We ran LAK on r2SCAN geometries on an O atom (neighbours Ga at 1.87 Å (which has 5 O), Ga at 1.90 Å (5 O), Ga at 2.09 Å (4 O), Ga at 2.11 Å (5 O); 2.28 Å from the defect) at an O vacancy holding one H (charge 0; as H on metal; the missing O was bonded to 3 Ga; nearest metals Ga at 1.6 Å, Ga at 1.8 Å, Ga at 2.3 Å, Ga at 3.3 Å and Ga at 3.7 Å) in Ga₂O₃ with an amorphous structure (remark: not checked against measurements; a learned potential made the glass; this form is never the stable one in HSE06) and found that its isotropic ¹⁷O hyperfine constant a_iso is -119 MHz, its oxygen-17 principal hyperfine parameter A of smallest magnitude is -107 MHz, its principal value of A(¹⁷O) with the second-largest magnitude is -108 MHz and its largest-magnitude principal component of the oxygen-17 hyperfine interaction is -142 MHz. We ran r2SCAN+rVV10//rev-vdW-DF2 on the reaction (CH3)2NNH2* → N(CH3)2* + NH2* on Mo(110) precovered with 5.3 Br per nm² (1.12 nm² cell) (remark: the same calculation in rev-vdW-DF2 missed its lab check on clean surfaces' barriers; the layer rearranges into a higher form than its reference, and a lower one may exist; any barrier to entering the layer is left out) and found that its transition-state energy referenced to the vapor-phase reactant is -0.73 eV.